First-principles data

[GGA-PBEsol] Mg2LaAs2 (No. 164), +4.5% (0001) biaxial strain: DOS near E_F (about ±0.2 eV) = 0.457 states/eV per atom, average in-plane stress (tensile positive) = 4.177 GPa
[PBEsol+SOC] CaLaSe2 (No. 123), +0.75% (001) biaxial strain: DOS near E_F (about ±0.2 eV) = 0.355 states/eV per atom, avg. Fermi velocity v_F = 6.798 10⁵ m/s, energy relative to the unstrained structure = 1.565 meV atom⁻¹, average in-plane stress (tensile positive) = 1.246 GPa
[DFT-LDA] TiTe2, sheet: DOS near E_F (about ±0.2 eV) = 0.506 states/eV per atom
[r²SCAN] SrFe2Se4 (No. 87), +2.4% (001) biaxial strain: DOS near E_F (about ±0.2 eV) = 0.478 states/eV per atom, spin polarization ratio near the Fermi energy = 83.43 %, highest spin moment of any atom = 2.841 μ_B
[MGGAC] PbSn2HgSe4 (Cmmm): DOS near E_F (about ±0.2 eV) = 0.092 states/eV per atom
[mBEEF] Mo2Au (No. 139), P = 20 GPa: DOS near E_F (about ±0.2 eV) = 0.613 states/eV per atom, avg. Fermi velocity v_F = 6.239 10⁵ m/s
[MVS] Ge3S2Te4 (No. 156), -0.5% (0001) biaxial strain: DOS near E_F (about ±0.2 eV) = 0.497 states/eV per atom
[HSE] HfCu4Cd (No. 216): DOS near E_F (about ±0.2 eV) = 0.098 states/eV per atom, arithmetic mean of the Voigt and Reuss shear moduli = 69.97 GPa, polycrystalline Young's modulus (Hill) = 177.7 GPa, single-crystal elastic constant C11 = 209.0 GPa, single-crystal elastic constant C12 = 88.21 GPa, single-crystal elastic constant C44 = 77.17 GPa